Computed values

Within HSE06, VS (P63/mmc) is found to have a calculated least direct gap of 2.71 eV.
Na5(CN2)2(N3) (I4/mmm, tetragonal) was studied in HSE06, where its calculated least direct gap equals 4.04 eV.
K2Au3S2I (R-3m, rhombohedral) was studied in r2SCAN, where its volume equals 30.4 Å³/atom.
Ba8Hf3Zr5O24 (R-3m, rhombohedral) was studied in r2SCAN, of the electrons alone, at long wavelengths, where its refractive index equals 2.104.